| formula | theory | remark | result |
|---|---|---|---|
| Σ29 (730)[001] symmetric tilt grain boundary in rock-salt TiN | r²SCAN | not checked against measurements | grain boundary energy (γ_gb) 1.978 J m-2; excess volume per unit area 0.81 Å |
| Σ13(510)[001] symmetric tilt GB in fcc Rh | RPBE | the same calculation in r2SCAN missed its lab check | GBE (grain boundary energy) 1.430 J m-2 |
| Σ29 (520)[001] symmetric tilt grain boundary in CsCl-type RhAl | GGA-PBEsol | not checked against measurements | GBE (grain boundary energy) 1.604 J m-2 |
| twin boundary on (32-51) in WC-type TaN | GGA-PBEsol | not checked against measurements | GBE (grain boundary energy) 2.974 J m-2 |